Simulation summary

Compound & Case & Functional & Remark & lg(uptake rate on H-terminated Si(110) / uptake rate on SiO$_2$) at 150 °C & lg(uptake rate on H-terminated Si(110) / uptake rate on SiO$_2$) at 250 °C & lg(uptake rate on H-terminated Si(110) / uptake rate on SiO$_2$) at 350 °C \\
\hline
Si(110) surface with a single H on each top-layer Si atom versus an amorphous SiO$_2$ surface with 4.1 OH per nm² & initial uptake of tetrakis(ethylmethylamido)hafnium with no inhibitor, precursor at 10 Pa & transition-state theory on ωB97M-V//r2SCAN+rVV10 (no better than guessing on published processes) & r2SCAN+rVV10 missed its lab check on sticking probabilities; first steps on ideal surfaces, not a film's selectivity; one patch of a glass that a learned potential made; the slab has a lower form; this approach missed its lab check on selectivity; uptake on H-terminated Si(110) may be too high; uptake on SiO2 may be too high & -8.8 & -8.4 & -8.1 \\